DFT results

ordered In0.4Ga0.6N in R3m, under uniaxial strain of -0.5% in the [11-20] direction by GFN1-xTB (tight binding) → strain energy 0.124 meV per atom, uniaxial stress σ (positive in tension) -0.556 GPa
wurtzite indium(III) arsenide in P63mc, strained +4.5% in shear between [0001] and [1-100] by PET-OMat-S (machine-learned potential) → strain energy 3.916 meV per atom, shear stress component 0.953 GPa
ZrPt7 in Fm-3m, uniaxial strain ∥ [111]: +3%, transverse dimensions constant by EAM (force field) → strain energy 9.231 meV per atom, uniaxial stress σ (positive in tension) 5.652 GPa
Ga3AlN4 in P3m1, -0.8% uniaxial strain along [0001] by GFN1-xTB (tight binding) → strain energy 0.440 meV per atom, uniaxial stress σ (positive in tension) -1.401 GPa
Zr2Co3Ni in R-3m, (10-10) plane strained biaxially by +1.5%, remaining dimensions unchanged by PET-OMAD-S (machine-learned potential) → strain energy 7.603 meV per atom, mean in-plane stress (negative in compression) 5.917 GPa
BaOsGeO6 in P312, strained +1.2% in shear between [1-100] and [11-20] by r2SCAN → strain energy 0.355 meV per atom, shear stress component 0.665 GPa
Li2CN2 in I4/mmm, -1% biaxial strain in the (001) plane by PET-OMat-S (machine-learned potential) → strain energy 0.496 meV per atom, mean in-plane stress (negative in compression) -0.660 GPa
MoNi7 in P-6m2, +1% (0001) biaxial strain by EAM (force field) → strain energy 2.561 meV per atom, mean in-plane stress (negative in compression) 3.445 GPa
VAu2 in Cmcm, under uniaxial strain of -3% in the [100] direction by PET-OMat-S (machine-learned potential) (remark: doubtful) → strain energy 8.155 meV per atom, uniaxial stress σ (positive in tension) -5.598 GPa
cubic double perovskite Ba2UZnO6, +1.5% (001) biaxial strain by SevenNet-0 (machine-learned potential) → strain energy 2.521 meV per atom, mean in-plane stress (negative in compression) 1.714 GPa
Cs2KYBr6 in Fm-3m, (001) plane strained biaxially by +3.6%, remaining dimensions unchanged by PET-OMAD-S+D3(BJ) (machine-learned potential) → strain energy 12.86 meV per atom, mean in-plane stress (negative in compression) 1.351 GPa
Ba4Mg3Zn in P4/mmm, +1.2% biaxial strain in the (001) plane by PET-MAD-S 1.6 (machine-learned potential) → strain energy 0.993 meV per atom, mean in-plane stress (negative in compression) 0.336 GPa